r2SCAN ΔSCF on r2SCAN+rVV10 geometries predicts that a surface Ni atom (bonded to H and 4 Si, and to Si of the adsorbate; 0.1 Å above the adsorbate-free surface's top heavy atom) beside reacted SiH3Cl (split into SiH3 (on Ni and Si) and Cl (on Si)) on clean (010) face of orthorhombic NiSi (Pnma, shortest axis b) (θ = 0.89 nm⁻²) (remark: its lab check passed, but had no case like this; the thin slab distorts; the surface is metastable, as it has a lower form; its calibration, in a metal, may not carry over; other products may be lower) has a Ni 2p3/2 binding energy (referenced to the Fermi level, calibrated to one measured line) of 853.27 eV.
PBEsol ΔSCF on r2SCAN+rVV10 geometries predicts that a surface Ni atom (bonded to 6 Al and 4 Ni, and to Si of the adsorbate; 0.2 Å below the adsorbate-free surface's top heavy atom) beside intact adsorbed SiF4 on bare NiAl(110) (coverage 1.08 per nm²) (remark: its lab check passed, but had no case like this; partly dissociated, with a bond stretched by over 18%) has a Ni 2p3/2 binding energy (referenced to the Fermi level, calibrated to one measured line) of 853.29 eV and a XPS chemical shift of Ni 2p3/2 from the substrate component of 0.42 eV.